{"formula": "Ge1 Si1 Zr1", "sg": "P-6m2, no. 187", "xc": "r2SCAN, from the Fermi surface", "mean plasma frequency [eV]": 6.94}
{"formula": "As3 Ca3 Ga1", "sg": "Pnma, no. 62", "xc": "r2SCAN", "formation energy [eV/atom]": -1.21}
{"formula": "Ca3 F2 Sn1", "sg": "Pnma, no. 62", "xc": "HSE06", "computed band gap [eV]": 1.45}
{"formula": "melilite-type Er2Be2GeO7", "xc": "r2SCAN", "density [g/cm³]": 6.99, "energy above competing phases [meV/atom]": -6}
{"formula": "Bi2 Br1 S4 Sc1(10-2) surface", "sg": "P2_1/m, no. 11", "xc": "r2SCAN+rVV10", "surface energy [J/m2]": 0.23}
{"formula": "Sc2O2S (scandium oxysulphide)", "sg": "P6_3/mmc, no. 194", "xc": "PBEsol, with HSE06's band energies", "momentum relaxation time of holes [fs]": 18, "hole mobility along c, where the crystal is tetragonal, trigonal or hexagonal [cm²/(V s)]": 4, "hole mobility from full matrix elements, along the best axis [cm²/(V s)]": 43, "size of the Seebeck coefficient with 10¹⁸ holes per cm³, by that model [μV/K]": 490, "holes' density-of-states mass on HSE06's bands [mₑ]": 1.46, "electron mobility in the basal plane, where the crystal is tetragonal, trigonal or hexagonal [cm²/(V s)]": 83}
{"formula": "NiUO4", "sg": "Imma", "xc": "Boltzmann equation in r2SCAN+U", "share of the lattice thermal conductivity that is tunnelling between modes at 300 K by the Boltzmann equation in r2SCAN+U [%]": 6.62, "mean width of the phonons, as a share of their frequency, at 300 K by the Boltzmann equation in r2SCAN+U [%]": 3.17}
{"formula": "Na2 Ni1 S2(130) surface", "sg": "Cmc2_1, no. 36", "case": "ISPIN = 1", "xc": "r2SCAN+rVV10", "surface energy [J/m2]": 0.73}